First-principles data

PBEsol predicts that Y2SeO6 [I-42m] (-3% biaxial strain in the (110) plane, other dimensions held) (remark: doubtful) has a reciprocal of the direction-averaged inverse hole effective mass of 1.753 m₀.
HSE06 predicts that CaNaAuGeS₄ [C2, monoclinic] has a calculated band gap E_g of 2.87 eV.
MS1 gives KNaSr₂Cl₆ [R3, rhombohedral] a calculated band gap E_g of 6.22 eV.
BEEF-vdW predicts that Pt₄CoCu₅ [C2/m, monoclinic] has a magnetic moment per atom of 0.26 μB per atom.